When Mg7Zn16GeS24 (space group Pm) (gap: own, wavelength: 589, thickness: 500) is calculated with r2SCAN with independent particles and r2SCANh's gap, the spread of the absorption onset energy E_onset between polarisations is 0.06 eV, the absorption coefficient at 589 nm is 0.00 per μm, the theoretical maximum solar cell efficiency for a film 500 nm thick is 3.4 %, the ε∞ (IPA) is 4.99 and the Abbe number Vd is 14.9.